Compound & Space group & System & Theory & Result \\
\hline
PtPBr & P3m1 & Se substituting for Br, 1 in 9 & PBE+D3(BJ) & unit-cell parameter a 3.550 Å; cell length c 5.512 Å; mean dopant–neighbour distance over the 3 closest atoms 2.544 Å; lattice volume change on a per-atom basis -4.716 % \\
Ti4V3MoN4 & Pmm2 & sulfur-for-nitrogen substitution (site 2 of 4), with 12.5% sulfur & PBEsol & unit-cell parameter a 3.993 Å; lattice parameter b 4.251 Å; cell length c 8.636 Å; mean dopant–neighbour distance over the 6 closest atoms 2.201 Å; lattice volume change on a per-atom basis 4.460 % \\
ZrSiC2 & P63mc & Ga substituting for Si, 1 in 8 & PBEsol & unit-cell parameter a 3.307 Å; cell length c 11.21 Å; lattice volume change on a per-atom basis 1.077 % \\
PbSiC2 & P3m1 & - & PBEsol & unit-cell parameter a 3.385 Å; cell length c 11.29 Å \\